First-principles data

FeGa4Rh5 in P4/mmm, (110) facet, 6.3 Å film by HSEsol → density of states within about 0.2 eV of the Fermi level 0.329 states/eV per atom, spin polarisation near the Fermi level -32.27 %, largest spin moment on one atom 3.717 μB
AgSn in I4/m by HSE12s → density of states within about 0.2 eV of the Fermi level 0.322 states/eV per atom
CdZr in P4/nmm by r2SCAN meta-GGA → density of states within about 0.2 eV of the Fermi level 0.691 states/eV per atom, mean Fermi velocity 4.056 10⁵ m/s
Y2Zn3Zr in P-3m1, (10-10) facet, 8.4 Å film by DFT (PBEsol) → density of states within about 0.2 eV of the Fermi level 1.071 states/eV per atom
TiAgIn in C2/m by r2SCAN meta-GGA → density of states within about 0.2 eV of the Fermi level 0.447 states/eV per atom, spin polarisation near the Fermi level 21.43 %, largest spin moment on one atom 0.965 μB
Nb2Ti3 in I4/mmm, (001) facet, 7.3 Å film by DFT (PBEsol) → density of states within about 0.2 eV of the Fermi level 2.046 states/eV per atom
InSbTe4 in C2/m, (100) facet, 11.1 Å film by DFT (PBEsol) → density of states within about 0.2 eV of the Fermi level 0.607 states/eV per atom
Cu8Sn in I4/mmm, (001) surface, 7.4 Å film by HSE06 hybrid DFT (remark: doubtful: the k-mesh, or the interpolation on it, may be too coarse) → density of states within about 0.2 eV of the Fermi level 0.150 states/eV per atom
IrLa2Pd in P21/m, (010) facet, 6.5 Å film by DFT (PBEsol) → density of states within about 0.2 eV of the Fermi level 0.803 states/eV per atom
Cs2NbCl4I2 in I4/mmm by optB88-vdW → density of states within about 0.2 eV of the Fermi level 1.240 states/eV per atom
Ag2InY3 in P4/mmm, (110) facet, 7.6 Å film by DFT (PBEsol) → density of states within about 0.2 eV of the Fermi level 1.090 states/eV per atom
PtAuSn4 in P4/mmm, (101) surface, 15.2 Å film by AM05 (remark: doubtful) → density of states within about 0.2 eV of the Fermi level 0.454 states/eV per atom
B2RuTi2 in P4/mbm, (100) facet, 11.6 Å film by r2SCAN meta-GGA → density of states within about 0.2 eV of the Fermi level 0.573 states/eV per atom
Se8SnV2Zr in C2, ultrathin sheet, 1 layer by r2SCAN+D3(BJ) → density of states within about 0.2 eV of the Fermi level 0.284 states/eV per atom, spin polarisation near the Fermi level 65.67 %, largest spin moment on one atom 1.424 μB
AuCu4 in I4/m, (110) facet, 4.1 Å film by r2SCAN+SOC → density of states within about 0.2 eV of the Fermi level 0.268 states/eV per atom
Ag2Au3In in P-6m2, (11-20) facet, 5.9 Å film by HSE12s (remark: doubtful) → density of states within about 0.2 eV of the Fermi level 0.227 states/eV per atom
CuHfTi, (110)-oriented slab, about 11 Å thick, with Au for the outermost Cu by optPBE-vdW → density of states within about 0.2 eV of the Fermi level 0.890 states/eV per atom, spin polarisation near the Fermi level 8.38 %, largest spin moment on one atom 0.738 μB
AlFeGe in P4/nmm, (001) facet, 21.9 Å film by DFT (PBEsol) → density of states within about 0.2 eV of the Fermi level 0.627 states/eV per atom
V3W in Fm-3m, (110) facet, 4.3 Å film by HSE06 hybrid DFT → density of states within about 0.2 eV of the Fermi level 1.131 states/eV per atom
Mg2Ru2P in P4/mbm, (100) surface, 12.0 Å film by DFT (PBEsol) → density of states within about 0.2 eV of the Fermi level 0.442 states/eV per atom
In5Ir2, (001)-oriented slab, about 11 Å thick, with La for the outermost In by optPBE-vdW → density of states within about 0.2 eV of the Fermi level 0.412 states/eV per atom
TiAsS4 in P2/m by rev-vdW-DF2 → density of states within about 0.2 eV of the Fermi level 0.481 states/eV per atom
AgGaZn2 in P4/mmm, (110) facet, 9.6 Å film by DFT (PBEsol) (remark: doubtful) → density of states within about 0.2 eV of the Fermi level 0.221 states/eV per atom
Al4U in Imma, (100) facet, 4.3 Å film by DFT (PBEsol) (remark: not the ground state) → density of states within about 0.2 eV of the Fermi level 1.826 states/eV per atom, spin polarisation near the Fermi level 57.47 %, largest spin moment on one atom 1.985 μB